Within GAM, orthorhombic Ag₄Al (No. 71) (at a pressure of 15 GPa) is found to have a softest optical mode frequency at q = 0 (negative if unstable) of 70.07 cm^-1.
beta-O₅V₂ (+2.4% [100] uniaxial strain) was studied in rVV10, where its softest optical mode frequency at q = 0 (negative if unstable) equals 81.82 cm^-1.
CdAlSbSe (R3m) (-2% biaxial strain in the (0001) plane) was studied in CAM-B3LYP, where its softest optical mode frequency at q = 0 (negative if unstable) equals 51.25 cm^-1.
Zn3Al (I4/mmm) was studied in PET-OMat-S (machine-learned potential), where its softest optical mode frequency at q = 0 (negative if unstable) equals 103.3 cm^-1.
CuPt7Ge2 (Cm) was studied in r2SCAN, where its softest optical mode frequency at q = 0 (negative if unstable) equals 47.69 cm^-1.
Within PET-OMat-S (machine-learned potential), rhombohedral F₆LiOs (No. 148) is found to have a softest optical mode frequency at q = 0 (negative if unstable) of 71.28 cm^-1.
Ga2Al4N5P (P3m1) was studied in PBEsol, where its softest optical mode frequency at q = 0 (negative if unstable) equals 68.61 cm^-1.
tetragonal PbTe₂ (No. 140) (under +6.75% shear between [110] and [001]) was studied in LDA, where its softest optical mode frequency at q = 0 (negative if unstable) equals -28.42 cm^-1.